{"formula": "an isolated pair of neutral Zr and Ag atoms", "case": "lowest electronic state found, head-on collision, by centre-of-mass energy", "xc": "scalar-relativistic Hartree-Fock", "remark": "not checked against measurements", "distance of closest approach (at 1 eV) [Å]": 2.298, "distance of closest approach (at 3 eV) [Å]": 2.077, "distance of closest approach (at 10 eV) [Å]": 1.755, "distance of closest approach (at 30 eV) [Å]": 1.454, "distance of closest approach (at 100 eV) [Å]": 1.160, "distance of closest approach (at 300 eV) [Å]": 0.921}
{"formula": "an isolated pair of neutral Co and Pd atoms", "case": "lowest electronic state found, head-on collision, by centre-of-mass energy", "xc": "scalar-relativistic Hartree-Fock", "remark": "not checked against measurements", "distance of closest approach (at 3000 eV) [Å]": 0.4312}
{"formula": "Al + Br system (two neutral atoms in free space)", "case": "lowest electronic state found, head-on collision, vs. center-of-mass energy", "xc": "scalar-relativistic r²SCAN", "remark": "not checked against measurements", "distance of closest approach (at 1000 eV) [Å]": 0.4888, "distance of closest approach (at 3000 eV) [Å]": 0.3205}
{"formula": "Os + Pt system (two neutral atoms in free space)", "case": "lowest electronic state found, head-on collision, vs. center-of-mass energy", "xc": "scalar-relativistic CCSD(T)", "remark": "not checked against measurements; lacks spin-orbit coupling, which matters here; less sure, as one determinant describes the pair poorly", "distance of closest approach (at 1 eV) [Å]": 1.859}
{"formula": "an isolated pair of neutral Ru and Pb atoms", "case": "lowest electronic state found, head-on collision, by centre-of-mass energy", "xc": "scalar-relativistic r²SCAN", "remark": "not checked against measurements; lacks spin-orbit coupling, which matters here", "distance of closest approach (at 1 eV) [Å]": 2.003, "distance of closest approach (at 3 eV) [Å]": 1.921, "distance of closest approach (at 10 eV) [Å]": 1.756, "distance of closest approach (at 30 eV) [Å]": 1.537, "distance of closest approach (at 100 eV) [Å]": 1.259, "distance of closest approach (at 300 eV) [Å]": 1.001}
{"formula": "Kr + Tc system (two neutral atoms in free space)", "case": "lowest electronic state found, head-on collision, vs. center-of-mass energy", "xc": "scalar-relativistic CCSD(T)", "remark": "not checked against measurements", "distance of closest approach (at 3000 eV) [Å]": 0.462}
{"formula": "Te + Hg system (two neutral atoms in free space)", "case": "lowest electronic state found, head-on collision, vs. center-of-mass energy", "xc": "scalar-relativistic Hartree-Fock", "remark": "not checked against measurements", "distance of closest approach (at 1000 eV) [Å]": 0.779, "distance of closest approach (at 3000 eV) [Å]": 0.571}
{"formula": "Kr + Ru system (two neutral atoms in free space)", "case": "lowest electronic state found, head-on collision, vs. center-of-mass energy", "xc": "scalar-relativistic r²SCAN", "remark": "not checked against measurements", "distance of closest approach (at 1000 eV) [Å]": 0.647, "distance of closest approach (at 3000 eV) [Å]": 0.4639}
{"formula": "N + Os system (two neutral atoms in free space)", "case": "lowest electronic state found, head-on collision, vs. center-of-mass energy", "xc": "scalar-relativistic r²SCAN", "remark": "not checked against measurements", "distance of closest approach (at 300 eV) [Å]": 0.663, "distance of closest approach (at 1000 eV) [Å]": 0.4636, "distance of closest approach (at 3000 eV) [Å]": 0.3128}
{"formula": "Cu + Sr system (two neutral atoms in free space)", "case": "lowest electronic state found, head-on collision, vs. center-of-mass energy", "xc": "scalar-relativistic ωB97M-V", "remark": "not checked against measurements", "distance of closest approach (at 1000 eV) [Å]": 0.599, "distance of closest approach (at 3000 eV) [Å]": 0.4169}
{"formula": "As + Xe system (two neutral atoms in free space)", "case": "lowest electronic state found, head-on collision, vs. center-of-mass energy", "xc": "scalar-relativistic LDA", "remark": "not checked against measurements", "distance of closest approach (at 1000 eV) [Å]": 0.671, "distance of closest approach (at 3000 eV) [Å]": 0.473}
{"formula": "Na + Cu system (two neutral atoms in free space)", "case": "lowest electronic state found, head-on collision, vs. center-of-mass energy", "xc": "scalar-relativistic MP2", "remark": "not checked against measurements; less sure, as one determinant describes the pair poorly", "distance of closest approach (at 30 eV) [Å]": 1.103}
{"formula": "Li + Cd system (two neutral atoms in free space)", "case": "lowest electronic state found, head-on collision, vs. center-of-mass energy", "xc": "scalar-relativistic LDA", "remark": "not checked against measurements", "distance of closest approach (at 1 eV) [Å]": 1.944, "distance of closest approach (at 3 eV) [Å]": 1.652, "distance of closest approach (at 10 eV) [Å]": 1.294, "distance of closest approach (at 30 eV) [Å]": 1.007, "distance of closest approach (at 100 eV) [Å]": 0.736, "distance of closest approach (at 300 eV) [Å]": 0.512}
{"formula": "Ti + Au system (two neutral atoms in free space)", "case": "lowest electronic state found, head-on collision, vs. center-of-mass energy", "xc": "scalar-relativistic Hartree-Fock", "remark": "not checked against measurements", "distance of closest approach (at 1 eV) [Å]": 2.053, "distance of closest approach (at 3 eV) [Å]": 1.933, "distance of closest approach (at 10 eV) [Å]": 1.671, "distance of closest approach (at 30 eV) [Å]": 1.393, "distance of closest approach (at 100 eV) [Å]": 1.105, "distance of closest approach (at 300 eV) [Å]": 0.868}
{"formula": "Ne + Sr system (two neutral atoms in free space)", "case": "lowest electronic state found, head-on collision, vs. center-of-mass energy", "xc": "scalar-relativistic r²SCAN", "remark": "not checked against measurements", "distance of closest approach (at 1 eV) [Å]": 2.088, "distance of closest approach (at 3 eV) [Å]": 1.807, "distance of closest approach (at 10 eV) [Å]": 1.508, "distance of closest approach (at 30 eV) [Å]": 1.221, "distance of closest approach (at 100 eV) [Å]": 0.910, "distance of closest approach (at 300 eV) [Å]": 0.683}
{"formula": "Br + Pb system (two neutral atoms in free space)", "case": "lowest electronic state found, head-on collision, vs. center-of-mass energy", "xc": "scalar-relativistic ωB97M-V", "remark": "not checked against measurements", "distance of closest approach (at 300 eV) [Å]": 0.964, "distance of closest approach (at 1000 eV) [Å]": 0.715, "distance of closest approach (at 3000 eV) [Å]": 0.520}